First-principles data

1. α-cristobalite SiO2(101) with 4.9 single silanols per nm², reaction O-SiHMe2* + H2O → O-SiMe2(OH)* + H2 (co-reactant's ligand exchange; following O-H* + SiH2Me2 → O-SiHMe2* + H2; the grafted Si is bonded to one O of the surface), 1.63 nm² cell: transition-state theory on HSE06-D3(BJ)//r2SCAN+rVV10 (remark: r2SCAN+rVV10 missed its lab check on barriers) log10 of the rate constant of crossing the barrier in s⁻¹ (from the adsorbed state, 300 °C) -2.3, log10 of the rate constant of crossing the barrier in s⁻¹ (from the adsorbed state, 400 °C) -0.6
2. gaseous RhCp(cod), name: (1,5-cyclooctadiene)(cyclopentadienyl)rhodium: G0W0@ωB97X-D3(BJ)//ωB97X-D3(BJ) (remark: not checked against measurements) binding energy of occupied level 1 (counted from the highest, with levels of like energy grouped) 7.0 eV, binding energy of occupied level 2 (counted from the highest, with levels of like energy grouped) 7.7 eV, binding energy of occupied level 3 (counted from the highest, with levels of like energy grouped) 8.3 eV, binding energy of occupied level 4 (counted from the highest, with levels of like energy grouped) 8.6 eV, binding energy of occupied level 5 (counted from the highest, with levels of like energy grouped) 8.6 eV, binding energy of occupied level 6 (counted from the highest, with levels of like energy grouped) 9.4 eV
3. V_O near the interface of amorphous SiO2 deposited on monolayer MoS2, 1.8 angstroms inside the SiO2 (amorphous) from interface 1: HISS (remark: one site in one model; shallow levels aren't counted; includes a wider rearrangement of the stack) stable charge with the Fermi level at the VBM of monolayer MoS2 2 e, stable charge with the Fermi level at the CBM of monolayer MoS2 0.00 e
4. PH3_ads → PH2_ads + H_ads on silicon-terminated Mo5Si3(110): rev-vdW-DF2 (remark: this method missed its lab check) activation barrier from the adsorbed reactant 0.03 eV, energy of the transition state relative to the gas-phase reactant -1.37 eV
5. AlN in the flat-layer P6_3/mmc-type hexagonal structure (planarity imposed), with Zn on 16.7% and Zr on 16.7% of cation sites, in-plane cell vectors of the wurtzite phase's (0001) plane scaled by -2% biaxial strain, one special quasi-random Al32Zn8Zr8N48 cell: r2SCAN+rVV10 effective coordination number of Al 3.3, mean bond length of Al 1.802 Å, effective coordination number of Zn 3.1, mean bond length of Zn 1.895 Å, effective coordination number of Zr 3.9, mean bond length of Zr 2.018 Å
6. amorphous Ga-Zn-O with Ga:Zn = 1:5, 10 O atoms (those within 4 Å of the defect) at an O vacancy (charge 0; the missing O was bonded to 2 Ga and 1 Zn; nearest metals Ga at 1.5 Å, Ga at 1.5 Å, Zn at 2.1 Å, Zn at 3.0 Å and Zn at 3.4 Å): DFT-r2SCAN (remark: not checked against measurements; a learned potential made the glass) mean initial-state O 1s binding-energy shift (relative to the same atoms without the defect) 0.00 eV
7. F dopant at the O site of amorphous In-Ga-O with cation ratio In:Ga = 2:1, on a threefold-coordinated O site with Ga (1.86, 1.94 Å) and In (2.26 Å) neighbors in the pristine host: DD-PBE0 (remark: a learned potential made the glass; not checked against measurements; one site in one model) Fermi level, counted upwards from the conduction band minimum, at which the ion takes two electrons and parts into a neutral O vacancy and a distant ion (charge +1) 0.82 eV
8. H-terminated (111) face of diamond, one H on every top C atom, ordered monolayer of the alkene C8H8 (C-H* + R-CH=CH2 → C-CH2CH2R*, R = phenyl), molecular coverage 4.56 nm⁻², 2 per periodic cell: rev-vdW-DF2 (remark: this kind of calculation missed its lab check; such changes were mostly too negative) change in work function on coating (the step in the vacuum level, with no band bending) -0.25 eV
9. amorphous In-Zn-O with In:Zn = 1:2, In atom (bonded to 5 O; to 6 O without the defect; 3.42 Å from the defect) at an O vacancy with two H 4.3 Å away (charge 0; as two H on metals; the missing O was bonded to 4 In; the metals nearest to the vacant site are In at 2.2 Å, In at 2.7 Å, In at 2.7 Å, In at 2.9 Å and Zn at 3.0 Å): DFT-r2SCAN (remark: such values missed their lab check, which had only other elements; a learned potential made the glass; includes a lasting rearrangement of the glass) quadrupole coupling C_Q of ¹¹⁵In 261 MHz, field-gradient asymmetry η 0.24
10. bare Ag(111) substrate, ordered monolayer of the sulfonic acid C12H26O3S (R-SO3H → RSO3* + ½ H2, R = dodecyl), molecular coverage 3.47 nm⁻², 1 per periodic cell: rev-vdW-DF2 (remark: this kind of calculation missed its lab check; such changes were mostly too negative) change in work function on coating 0.75 eV
11. amorphous Ga-Zn oxide (Ga:Zn = 5:1), Ga atom (bonded to 5 O; 3.38 Å from the defect) at an O vacancy with one H 2.9 Å away (charge -1; as H on metal; the missing O was bonded to 3 Ga; the metals nearest to the vacant site are Ga at 1.6 Å, Ga at 1.6 Å, Ga at 2.1 Å, Ga at 3.4 Å and Ga at 3.4 Å): DFT-r2SCAN (remark: not checked against measurements; a learned potential made the glass; metals trap two of the electrons; without the cell's charged background, about 0.2 eV higher per unit of positive charge; with the core hole its sign may differ) initial-state Ga 1s binding-energy shift (relative to its element's mean in the defect-free film) -0.02 eV, initial-state Ga 1s binding-energy shift (relative to the same atom without the defect) -0.11 eV
12. gaseous Ti(CF3)Cl3, name: trichloro(trifluoromethyl)titanium: binary-encounter-Bethe (BEB) theory on G0W0 levels//ωB97X-D3(BJ) (remark: not checked against measurements) electron-impact ionization rate coefficient (Maxwellian electrons, kT = 2 eV) 1.8e-16 m³/s, electron-impact ionization rate coefficient (Maxwellian electrons, kT = 3 eV) 2.1e-15 m³/s, electron-impact ionization rate coefficient (Maxwellian electrons, kT = 5 eV) 1.7e-14 m³/s, electron-impact ionization rate coefficient (Maxwellian electrons, kT = 10 eV) 1e-13 m³/s
13. diamond cubic Si, (N_i + C_i) complex, net spin moment: 1 μB for charge 0, 0 μB for charge -1: DFT-r2SCAN (remark: from an extrapolated curve; such barriers missed their lab check, and real ones can be far lower) classical capture barrier from the configuration-coordinate curves (hole capture at charge -1) 1.67 eV
14. amorphous oxide with a metal composition of In:Ga:Zn = 2:3:1, O atom (bonded to 1 In and 2 Ga at 1.82 to 2.22 Å), melt-quench model no. 3, without defects: r2SCAN with semicore states (remark: such values missed their lab check; a learned potential made the glass) quadrupole coupling C_Q of ¹⁷O 5.10 MHz
15. the reaction MoBr2* → MoBr* + Br* on Si-terminated hexagonal MoSi2(10-11): RPBE//rev-vdW-DF2 (remark: this method puts whole depositions too far uphill; the surface itself rearranges) reaction energy (each species adsorbed separately) -0.32 eV
16. Sb-doped CdTe (F-43m, 4.5×10²⁰ cm⁻³, 3.12% of Te sites substituted), ordered neutral dopants, r2SCAN+rVV10 lattice parameters of the pristine host, spin-orbit coupling neglected: HSE06 on r2SCAN geometries (remark: this method missed its lab check) computed change in the band gap (undoped host with as many holes in jellium) 0.000 eV, rise of the absorption edge (undoped host with as many holes in jellium) 0.265 eV, optical effective mass (undoped host with as many holes in jellium) 0.591 m_e, unscreened plasma energy (undoped host with as many holes in jellium) 1.03 eV
17. reaction Ru(hfac)2(CO)2* → Ru(hfac)2(CO)* + CO* on Ru(0001) precovered with 5.0 O per nm², 1.59 nm² cell, hfac: hexafluoroacetylacetonate: harmonic transition-state theory on optB88-vdW//rev-vdW-DF2 (remark: the same calculation in rev-vdW-DF2 missed its lab check on clean surfaces' barriers; any barrier to entering the layer is left out; may be too fast, as any rise to the separated fragments isn't counted) log10 of the reaction probability per collision from the gas (300 °C, if the layer doesn't block it) 0.0
18. single W adatom at a densely packed step edge of Al(100): r2SCAN+rVV10 (remark: the adatom is metastable, as it's lower once it enters or rearranges the surface) distance to the nearest Al atom (at the step's foot) 2.47 Å, magnitude of its Hirshfeld spin moment (at the step's foot) 0.21 μB
19. O vacancy near the o-Hf0.5Zr0.5O2(100)/a-SiO2 interface, 5.7 angstroms inside the SiO2 (amorphous) from interface 1: TASK (remark: one site in one model; a metastable level in HSE06; includes a wider rearrangement of the stack; the same calculation in HSE06 missed its lab check) transition level above valence band of orthorhombic Hf0.5Zr0.5O2 (+2/+1) 2.92 eV, transition level above valence band of orthorhombic Hf0.5Zr0.5O2 (+1/0) 3.31 eV
20. the reaction Ru(dmbd)(CO)3* → Ru(CO)3* + dmbd* on Al-terminated RuAl(100) precovered with 14.9 Al per nm², 1.61 nm² cell, dmbd: 2,3-dimethylbutadiene: harmonic transition-state theory on optB88-vdW//rev-vdW-DF2 (remark: the same calculation in rev-vdW-DF2 missed its lab check on clean surfaces' barriers; the surface itself rearranges; an adsorbed state may be short-lived; the barrier may be far too high, as the path may not begin at the reactant's lowest pose; the layer is metastable; only an estimate, as no saddle converged; may be too fast, as any rise to the separated fragments isn't counted; further bonds break past the saddle) log10 of the forward rate constant in s⁻¹ (200 °C) -1.5, log10 of the forward rate constant in s⁻¹ (300 °C) 1.3, log10 of the forward rate constant in s⁻¹ (400 °C) 3.2
21. polar orthorhombic (Pca21) Hf0.5Zr0.5O2 with Ca on 6.25% of the cation sites and compensating vacancies on 3.12% of the O sites, (001) film at -2% biaxial strain, one quasi-random Hf15Zr15Ca2O62 cell, uniform polarization reversal with oxygen crossing the cation planes, through Pbcm: HSE06 on r2SCAN+rVV10 geometries computed band gap (at the transition state) 4.8 eV
22. amorphous In-Ga-O with In:Ga = 1:1, O atom (bonded to 1 In and 2 Ga; 3.70 Å from the defect) at two interstitial H from a split H2 (charge 0; as one H on metal and a hydroxyl; the metals nearest to either H are In at 1.8 Å, Ga at 2.3 Å, In at 2.7 Å, In at 2.7 Å and In at 2.8 Å): LAK on r2SCAN geometries (remark: such values missed their lab check; a learned potential made the glass; the sign means little, as η is near 1) quadrupole coupling C_Q of ¹⁷O 4.19 MHz
23. amorphous-phase TiO2, reaction Ti-O + H2S → Ti-SH + H-O of one molecule with one Ti-O bond, at a typical 1.96 Å bond making Ti–O–Ti angles of 99° and 102°, target Ti bonded to 6 O, leaving O to 3 Ti: transition-state theory on r2SCAN+rVV10 (remark: not checked against measurements; a learned potential made the glass; other bonds change too; the attacked bond doesn't fully break; no tunnelling or back reaction) log10 of the prefactor in s⁻¹ (including the zero-point term, 25 °C) 14.4, log10 of the prefactor in s⁻¹ (including the zero-point term, 400 °C) 13.7, log10 of the prefactor in s⁻¹ (including the zero-point term, 900 °C) 13.5
24. a 6-atom Nb cluster on hydroxylated monoclinic HfO2(-111), with 2.3 terminal OH and 2.3 bridging OH per nm²: r2SCAN+rVV10 (remark: this method missed its lab check; reactions weren't searched for, so a lower one may exist) energy of a form that breaks surface bonds, relative to the lowest intact form -1.77 eV